1. Heusler YCu2In (Fm-3m), (110) surface, 4.6 Å film: LDA work function φ 3.07 eV
2. CaNi4Si2 (I4/mcm), (101) surface, 10.1 Å film: PBEsol (remark: doubtful: the cells may differ in a second way, such as a distortion that only some of them made, so their differences needn't come from the stated change) work function φ 3.74 eV
3. Sc3PtNi2(101) slab (P4/mmm), d_slab = 12.0 Å: PBEsol work function φ 3.56 eV
4. Pt7Ni2(11-20) slab (P-31m), d_slab = 7.1 Å: HSE06 (remark: doubtful) work function φ 5.17 eV
5. SrCuGe(11-20) slab (P-6m2), d_slab = 8.3 Å: r2SCAN work function φ 3.37 eV
6. Y3Ag2Al (P-3m1), (10-10) surface, 8.7 Å film: rev-vdW-DF2 work function φ 3.31 eV
7. TiCoNiZn(110) slab (F-43m), d_slab = 8.1 Å: r²SCAN+rVV10 work function φ 4.56 eV
8. MgScGa(001) slab (Pnma), d_slab = 8.3 Å: BEEF-vdW work function φ 4.07 eV
9. Cs2VF4(001) slab (I4/mmm), d_slab = 21.9 Å: vdW-DF2 (remark: not the ground state) work function φ 1.87 eV
10. AuCuIn(100) slab (I4mm), d_slab = 8.5 Å: HSE06 work function φ 4.11 eV
11. Fr2N2Br(010) slab (C2/m), d_slab = 9.9 Å: optPBE-vdW work function φ 2.07 eV
12. Ti2CAs(11-20) slab (R-3m), d_slab = 9.5 Å: BEEF-vdW work function φ 4.45 eV
13. Zr2Zn3(100) slab (P4/mbm), d_slab = 6.5 Å: HSE06 work function φ 3.19 eV
14. ScMoC2(11-20) slab (P63/mmc), d_slab = 6.2 Å: HSE06 work function φ 3.67 eV
15. HfNiGa(10-10) slab (P-62m), d_slab = 5.9 Å: r2SCAN work function φ 4.08 eV
16. Zr6NbRh5 (Immm), (001) surface, 20.6 Å film: HISS work function φ 4.05 eV
17. Ta4NbIr5 (P4/mmm), (101) surface, 11.3 Å film: PBEsol work function φ 4.38 eV
18. eta-manganese(II) nitride(101) slab, d_slab = 10.9 Å: r2SCAN (remark: not the ground state) work function φ 4.05 eV
19. Sr2AgGa(010) slab (Amm2), d_slab = 6.8 Å: HISS work function φ 3.02 eV
20. Mn2Ag2AlS6(010) slab (C2/m), d_slab = 5.1 Å: LDA work function φ 5.36 eV
21. Ba7GaBi2O2 (I4/mmm), (001) surface, 14.4 Å film: r2SCAN work function φ 2.51 eV
22. NpNi2Ge2(100) slab (I4/mmm), d_slab = 6.0 Å: SOGGA (remark: not the ground state) work function φ 3.95 eV
23. KNa2Sb, film with its surfaces parallel to the (110) planes, ≈8 Å thick, Na → Ag substitution at the outermost Na sites: HSE06 work function φ 3.61 eV
24. CoNi4Cu(101) slab (P4/mmm), d_slab = 7.2 Å: PBEsol work function φ 4.68 eV
25. YPd5Al2(100) slab (I4/mmm), d_slab = 10.2 Å: HSE06 work function φ 4.28 eV
26. LaPtGeSi(110) slab (P21/m), d_slab = 9.0 Å: r²SCAN+D3(BJ)-ATM+SOC work function φ 3.57 eV
27. PtCuAl, (110) film, about 8 Å thick, with Ag for the outermost Cu: HISS work function φ 4.16 eV
28. LaAl2C2(10-11) slab (P-3m1), d_slab = 11.0 Å: vdW-DF3-opt1 work function φ 2.70 eV
29. V3C(110) slab (Cmcm), d_slab = 8.4 Å: HISS work function φ 3.65 eV
30. VNbO4 (Pbcn), (010) surface, 17.2 Å film: r2SCAN (remark: doubtful: the cells may differ in a second way, such as a distortion that only some of them made, so their differences needn't come from the stated change) work function φ 4.47 eV
31. Ti3W4(0001) slab (R-3m), d_slab = 12.7 Å: HSE12s work function φ 4.50 eV
32. U2PN2(10-11) slab (P-3m1), d_slab = 5.8 Å: PBEsol+SOC work function φ 2.41 eV